{"compound": "amorphous 29.1Nb2O5–28.3La2O3–42.5HfO2 (mol%)", "method": "r2SCAN+rVV10", "remark": "a learned potential made the glass", "density [g/cm³]": 6.464, "Young's modulus [GPa]": 89.1, "mean coordination of the cations": 6.47, "mean bond length [Å]": 2.230, "formation energy [eV/atom]": -3.44}
{"compound": "amorphous Si70Al20Ca10 oxide", "method": "r2SCAN+rVV10", "remark": "a learned potential made the glass", "density [g/cm³]": 2.407, "Young's modulus [GPa]": 72.7, "mean coordination of the cations": 4.21, "mean bond length [Å]": 1.764, "formation energy [eV/atom]": -3.06}
{"compound": "Ca70Ti20B5Mg5 amorphous alloy", "method": "r²SCAN", "remark": "a learned potential made the glass", "density [g/cm³]": 1.852, "mean coordination": 12.0, "mean bond length [Å]": 3.621, "formation energy [eV/atom]": 0.134}
{"compound": "a-Si15Se62S23", "method": "r2SCAN+rVV10", "remark": "a learned potential made the glass", "density [g/cm³]": 3.356, "Young's modulus [GPa]": 10.2, "mean coordination": 2.30, "mean bond length [Å]": 2.264, "formation energy [eV/atom]": -0.176}